DFT results

bare Ru(0001), reaction Ru(tmm)(CO)3 → C7H5O3Ru* + H* (by C-H scission; Ru(tmm)(CO)3 = tricarbonyl(trimethylenemethane)ruthenium) at a full inhibitor layer of 1,3-diisopropylimidazol-2-ylidene (bound by IiPr → C9H15N2* + ½ H2; 1.9 per nm²), less one molecule per cell,, 1.57 nm² cell
functional: rev-vdW-DF2//r2SCAN+rVV10
remark: not checked against measurements; other bonds change too
transition-state energy (relative to the separated reactants): -3.22 eV
activation barrier (from the adsorbed state): 0.13 eV
shift of the transition-state energy by the inhibitor (inhibited less uninhibited surface, each at its best site): -0.18 eV
reaction energy (from the separated reactants to the adsorbed products): -3.95 eV

Cu(100) (clean surface), reaction [C4H9S]* + Ru(EtCp)2 → EtCp* + [C4H9S]Ru(EtCp) (Ru(EtCp)2 = bis(ethylcyclopentadienyl)ruthenium) at a full inhibitor layer of butanethiol (bound by BuSH → C4H9S* + ½ H2; 5.9 per nm²), 1.01 nm² cell
functional: r2SCAN+rVV10
remark: not checked against measurements; a surface atom is drawn up, over an unknown barrier; an inhibitor lifts off the surface, over an unknown barrier; from a constrained structure, not a true saddle
transition-state energy (relative to the separated reactants): 4.73 eV

amorphous HfO2 surface bearing 6.7 OH groups per nm², reaction [C6H6N]* + HfCp(OMe)3 → OMe* + [C6H6N]Hf(C5H5)(OMe)2 (HfCp(OMe)3 = (cyclopentadienyl)trimethoxohafnium) at a full inhibitor layer of aniline (bound by aniline + OH* → C6H6N* + H2O; 4.2 per nm²), 1.19 nm² cell
functional: ωB97M-V//r2SCAN+rVV10
remark: not checked against measurements; one patch of a glass that a learned potential made
transition-state energy (relative to the separated reactants): 0.54 eV
activation barrier (from the adsorbed state): 1.35 eV
reaction energy (from the separated reactants to the adsorbed products): -0.85 eV
reaction energy (from the separated reactants to the separated products): 0.01 eV

amorphous SiO2 surface bearing 4.1 OH groups per nm², reaction [C8H18O3P]* + Mo(CO)6 → [C8H18O3P]Mo(CO)5* + CO at a full inhibitor layer of octylphosphonic acid (bound by OctPO3H2 + OH* → PC8H18O3* + H2O; 4.1 per nm²), 1.45 nm² cell
functional: optB88-vdW//r2SCAN+rVV10
remark: not checked against measurements; a higher saddle may lie on the way; one patch of a glass that a learned potential made; the slab has a lower form
transition-state energy (relative to the separated reactants): 2.61 eV
activation barrier (from the adsorbed state): 3.30 eV

non-crystalline RuO2 skin on Ru(0001) carrying 3.8 OH groups per nm² (native oxide of ruthenium, modelled), reaction [C5H7O2]* + Ru(EtCp)2 → EtCp* + [C5H7O2]Ru(EtCp)* (Ru(EtCp)2 = bis(ethylcyclopentadienyl)ruthenium) at a full inhibitor layer of acetylacetone (enol) (bound by Hacac + OH* → C5H7O2* + H2O; 2.5 per nm²), less one molecule per cell,, 1.57 nm² cell
functional: optB88-vdW//r2SCAN+rVV10
remark: not checked against measurements; from a constrained structure, not a true saddle; its electronic state is in doubt; one patch of a glass that a learned potential made
transition-state energy (relative to the separated reactants): 2.18 eV
activation barrier (from the adsorbed state): 3.72 eV

W(110) (clean surface), reaction SiH3(NSi2H6) → SiH2(NSi2H6)* + H* at a full inhibitor layer of aniline (bound by aniline → C6H6N* + ½ H2; 2.7 per nm²), less one molecule per cell,, 1.48 nm² cell
functional: r2SCAN+rVV10
remark: not checked against measurements; from a constrained structure, not a true saddle
transition-state energy (relative to the separated reactants): -4.11 eV
shift of the transition-state energy by the inhibitor (inhibited less uninhibited surface, each at its best site): 2.80 eV

Mo(110) (clean surface), reaction Al(iBu)3 → Al(iBu)2* + iBu* (Al(iBu)3 = triisobutylaluminium) at a full inhibitor layer of (dimethylamino)trimethylsilane (bound by SiMe3(NMe2) → SiC5H14N* + ½ H2; 2.0 per nm²), less one molecule per cell,, 1.54 nm² cell
functional: rev-vdW-DF2//r2SCAN+rVV10
remark: not checked against measurements
transition-state energy (relative to the separated reactants): -1.80 eV
activation barrier (from the adsorbed state): 0.09 eV
shift of the transition-state energy by the inhibitor (inhibited less uninhibited surface, each at its best site): 0.73 eV
reaction energy (from the separated reactants to the adsorbed products): -2.32 eV

clean TiN(100) surface, reaction Ru(cymene)(chd) → Ru(cymene)* + chd* (Ru(cymene)(chd) = (1,3-cyclohexadiene)(p-cymene)ruthenium) at a full inhibitor layer of butanethiol (bound by BuSH → C4H9S* + ½ H2; 5.6 per nm²), less one molecule per cell,, 1.78 nm² cell
functional: rev-vdW-DF2//r2SCAN+rVV10
remark: not checked against measurements; from a constrained structure, not a true saddle; the reference layer relaxed to a lower form
transition-state energy (relative to the separated reactants): 8.39 eV
activation barrier (from the adsorbed state): 9.00 eV

bare Ta(110), reaction MoF6 → MoF4* + F* + F* (in which further bonds part too), 1.23 nm² cell
functional: optB88-vdW//r2SCAN+rVV10
remark: r2SCAN+rVV10 missed its lab check on barriers; a higher saddle may lie on the way; a lower path may exist; from a constrained structure, not a true saddle; its electronic state is in doubt; other bonds change too; the path was followed in a higher electronic state
transition-state energy (relative to the separated reactants): -3.39 eV

amorphous MoO3, OH coverage 4.1 nm⁻² (native MoOx model), reaction [C2H5O]* + MoO2Cl2 → Cl* + [C2H5O]MoO2Cl at a full inhibitor layer of ethanol (bound by EtOH + OH* → C2H5O* + H2O; 3.4 per nm²), less one molecule per cell,, 1.46 nm² cell
functional: ωB97M-V//r2SCAN+rVV10
remark: not checked against measurements; from a constrained structure, not a true saddle; one patch of a glass that a learned potential made; the constraint may raise the top; the products lie above the transition state
transition-state energy (relative to the separated reactants): -0.60 eV

wurtzite CoO(0001) with 5.7 bridging OH per nm² (a model of cobalt's native oxide), reaction [C4H9O3P]H* + MoCl5 → [C4H9O3P]MoCl4* + HCl at a full inhibitor layer of butylphosphonic acid (bound by BuPO3H2 → PC4H10O3* + H*; 2.8 per nm²), 1.40 nm² cell
functional: HSE06-D3(BJ)//r2SCAN+rVV10
remark: not checked against measurements; an unconfirmed saddle; its electronic state is in doubt
transition-state energy (relative to the separated reactants): -0.76 eV
activation barrier (from the adsorbed state): 0.64 eV

amorphous Si3N4 with 4.3 NH2 and 4.3 NH per nm², reaction N-H* + Hf(NMe2)4 → N-Hf(NMe2)3* + HNMe2 (Hf(NMe2)4 = tetrakis(dimethylamido)hafnium) at a full inhibitor layer of octylphosphonic acid (bound by OctPO3H2 + NH2* → PC8H18O3* + NH3; 4.3 per nm²), less one molecule per cell,, 1.16 nm² cell
functional: rev-vdW-DF2//r2SCAN+rVV10
remark: not checked against measurements; from a constrained structure, not a true saddle; its edge-sharing tetrahedra may be unusually reactive; one patch of a glass that a learned potential made; the reference layer relaxed to a lower form; the slab has a lower form
transition-state energy (relative to the separated reactants): 5.00 eV
activation barrier (from the adsorbed state): 5.61 eV
shift of the transition-state energy by the inhibitor (inhibited less uninhibited surface, each at its best site): 5.64 eV

Rh(111) (clean surface), reaction [C4H9S]* + Hf(NMe2)4 → NMe2* + [C4H9S]Hf(NMe2)3 (Hf(NMe2)4 = tetrakis(dimethylamido)hafnium) at a full inhibitor layer of butanethiol (bound by BuSH → C4H9S* + ½ H2; 7.0 per nm²), less one molecule per cell,, 0.99 nm² cell
functional: rev-vdW-DF2//r2SCAN+rVV10
remark: not checked against measurements; a surface atom is drawn up, over an unknown barrier; an inhibitor lifts off the surface, over an unknown barrier; from a constrained structure, not a true saddle; its electronic state is in doubt; r2SCAN+rVV10's magnetism here may be an artefact; the reference layer relaxed to a lower form
transition-state energy (relative to the separated reactants): 3.24 eV
activation barrier (from the adsorbed state): 3.82 eV

amorphous Al2O3 surface bearing 7.2 OH groups per nm², reaction O-[C8H11O2Si]* + MoCl5 → O-MoCl4* + [C8H11O2Si]Cl at a full inhibitor layer of trimethoxy(phenyl)silane (bound by SiPh(OMe)3 + H* → SiC8H11O2* + CH4O; 1.8 per nm²), 1.11 nm² cell
functional: r2SCAN+rVV10
remark: not checked against measurements; an unconfirmed saddle; one patch of a glass that a learned potential made; the slab has a lower form
transition-state energy (relative to the separated reactants): -0.05 eV
activation barrier (from the adsorbed state): 0.96 eV

2×1-reconstructed Ge(100) with both atoms of each dimer terminated by one H apiece, reaction MoOCl4 → MoOCl3* + Cl*, 1.28 nm² cell
functional: HSE06-D3(BJ)//r2SCAN+rVV10
remark: r2SCAN+rVV10 missed its lab check on barriers; the saddle may be that of another motion
transition-state energy (relative to the separated reactants): -0.47 eV

amorphous TiO2 (OH density 4.1 nm⁻²) bearing the surface product of Mo(C6H6)2 → Mo(C6H6)* + C6H6, reaction Mo(C6H6)* + H2 → MoH(C6H6·H)*, 1.46 nm² cell
functional: rev-vdW-DF2//r2SCAN+rVV10
remark: not checked against measurements; a lower path may exist; one patch of a glass that a learned potential made; the precursor's own reaction is doubtful; the reference surface relaxed to a lower form
transition-state energy (relative to the separated reactants): 0.27 eV